[r2SCAN+U] CsFeMo2O8 (#147): magnetization M = 0.00 μB/atom
[r2SCAN] Y2MnNi4P3 (#115): magnetization M = 0.00 μB/atom
[r2SCAN] YHfRh (#12): magnetization M = 0.12 μB/atom
[r2SCAN+rVV10] RbAgPuSe2S (#11): magnetization M = 0.00 μB/atom
[r2SCAN] Mn3Pd12Bi (P4/mmm): magnetization M = 0.93 μB/atom
[r2SCAN+U+rVV10] In2TiCl5 (Cm): magnetization M = 0.12 μB/atom
[r2SCAN] V2Ni5Pt5 (C2/m): magnetization M = 0.09 μB/atom
[r2SCAN+rVV10] K4Tl3Br8 (#12): magnetization M = 0.02 μB/atom
[r2SCAN] Fe6Pd12Pt (#148): magnetization M = 1.25 μB/atom
[r2SCAN+U] La2AlCrO6 (#12): magnetization M = 0.00 μB/atom
[r2SCAN] GdIrH6 (#166): magnetization M = 0.00 μB/atom
[r2SCAN] Sc5Co2AuIn2 (P4/mbm): magnetization M = 0.00 μB/atom